rock-salt GeSe (Fm-3m): theory against experiment

### Lattice constant a
| source | value | notes |
|---|---|---|
| PBE | 5.656 Å | calculated |
| r2SCAN | 5.617 Å | calculated |
| LDA | 5.516 Å | calculated |
| r²SCAN+rVV10 | 5.578 Å | calculated |
| rVV10 | 5.737 Å | calculated |
| rev-vdW-DF2 | 5.639 Å | calculated |
| PBEsol | 5.558 Å | calculated |
| experiment | 5.73 Å | high-temperature cubic B1 |